DFT results

Ga2 Mg1 Pt2 Zn2 (11-20) in R-3m, no. 166 (4.3 Å film) was studied in HSE06 hybrid DFT, where its work function φ equals 4.02 eV.

Within DFT (PBEsol), Co1 Cu2 Ru1 (1 1 0) in P4/mmm, no. 123 (7.1 Å film) is found to have a magnetization M of 0.69 μB per atom.